Sr2Pd4Zn5 (Fmmm), (133)-oriented surface by r2SCAN → work function 3.4 eV
Sc2Fe3Ru (P63/mmc), (10-12) surface by r²SCAN+rVV10 → work function 3.5 eV
Hg2ZnTe3 (Cc) by HSE06 → calculated band gap 0.7 eV
TmRh3B (Pm-3m) by r2SCAN → shear modulus 98 GPa, Young's modulus 253 GPa
GdPd2Si2 (I4/mmm), (112)-oriented surface by r2SCAN → surface energy 1.4 J/m2
TlPrTe2 (R-3m) by r²SCAN+rVV10 → formation energy -1.3 eV/atom
Sr2RhO3 (Immm) by r2SCAN → magnetic moment 0.0 μB/atom
Zn2FeCr3O8 (R-3m) by r²SCAN+U → shear modulus 77 GPa, Young's modulus 205 GPa
Ag2HfBr6 (R-3), (10-11) surface by r²SCAN+D4 → surface energy 0.2 J/m2
scheelite-type SrMoO4, ion: Cu, by: interstitial, directions: 1 by r²SCAN (on a learned potential's structures, which DFT didn't relax again where its forces were small, with any size correction from that potential's own relaxations) → migration barrier for interstitial Cu along the easiest path 0.894 eV
Sc6Ru7Ga16 (Fm-3m) by r²SCAN+rVV10 → volume 16 Å³/atom
BiInS2 (P2_1/c) by HSE06 → magnetic moment 0.0 μB/atom
chalcopyrite ZnSnAs2 (I-42d) by the study of doping limits (r²SCAN, against HSE06's band edges) → n-type doping limit below the conduction-band bottom -0.40 eV, p-type doping limit above the valence-band top -0.25 eV
Ta2Cr3Si (P6_3/mmc) by r2SCAN → density 11.13 g/cm³, energy above competing phases 22 meV/atom, cohesive energy 5.46 eV/atom, states at Fermi level 0.31 per eV per atom
pyrochlore La2Hf2O7, (110)-oriented surface by r²SCAN+rVV10 → surface energy 1.6 J/m2
Ni2GaGe3 (C222_1), (110)-oriented surface by RPA, on RPBE's structures → adsorption energy of CO in the RPA -1.08 eV
SrGaGe (P6_3/mmc) by r²SCAN+rVV10 → bulk modulus 53 GPa
K2PbBe2F8 (R-3m), (11-20)-oriented surface, against: GaAs by HSE06, as a correction to r²SCAN+rVV10 (remark: the crystal distorts in a learned potential) → ionisation energy by HSE06 9.09 eV, electron affinity by HSE06 1.98 eV
MnPt15Se16 (Fmm2) by r2SCAN → largest atomic moment 4.28 μB, magnetisation 0.00 T, lead of parallel spins over the best other order -7 meV per magnetic atom
Zr3N2 (R-3c) by PBEsol → bulk modulus 212 GPa
Cu2GaBSe4 (I-4) by r²SCAN+rVV10 → formation energy -0.4 eV/atom
GdNiAl4 (Cmcm) by r2SCAN → bulk modulus 97 GPa
GeSi3O5 (Cmc2_1) by HSE06 → formation energy -1.4 eV/atom
Rb3(O2)2F (Immm) by r2SCAN → density 3.40 g/cm³, energy above competing phases 29 meV/atom, cohesive energy 3.20 eV/atom